Computed values

ZnGaInO₄, O PKA, layered Ga/Zn-ordered phase, axes b < a < c, first shell 3 In and 1 Zn, N = 182, 0 K, initial velocity ~3° off [1̄00], 30° from the nearest neighbour bond, In atom 1.9 Å along the track at 1.1 Å impact parameter / r2SCAN molecular dynamics / maximum kinetic energy of any atom other than the PKA at a recoil energy of 11.9 eV: 1.6 eV / maximum kinetic energy of any atom other than the PKA at a recoil energy of 14.3 eV: 1.9 eV
WS₂, W PKA, 2H polytype, bonded to 6 S, 150-atom supercell at 0 K, r2SCAN+rVV10 lattice, recoil along [-1 0.73 0.27 -0.02], 55° off a bond direction, passing 0.8 Å from the W atom 3.1 Å ahead / r2SCAN molecular dynamics / maximum kinetic energy of any atom other than the PKA at a recoil energy of 35.7 eV: 13.6 eV / maximum kinetic energy of any atom other than the PKA at a recoil energy of 42.8 eV: 17.0 eV / maximum kinetic energy of any atom other than the PKA at a recoil energy of 46.9 eV: 18.7 eV / maximum kinetic energy of any atom other than the PKA at a recoil energy of 51.4 eV: 20.6 eV
HfO₂, O PKA, monoclinic P2_1/c baddeleyite structure with a < b < c and β = 99°, CN = 4 (Hf), 192-atom cell, 0 K, knock-on direction [1 0.58 -0.25], 31° off aiming at a bonded neighbour, line of flight 1.0 Å from the O atom 2.8 Å in front / r2SCAN molecular dynamics / maximum kinetic energy of any atom other than the PKA at a recoil energy of 11.9 eV: 1.0 eV / maximum kinetic energy of any atom other than the PKA at a recoil energy of 17.2 eV: 1.8 eV / maximum kinetic energy of any atom other than the PKA at a recoil energy of 20.6 eV: 2.1 eV / maximum kinetic energy of any atom other than the PKA at a recoil energy of 24.8 eV: 3.9 eV / maximum kinetic energy of any atom other than the PKA at a recoil energy of 29.7 eV: 2.1 eV / maximum kinetic energy of any atom other than the PKA at a recoil energy of 32.6 eV: 2.2 eV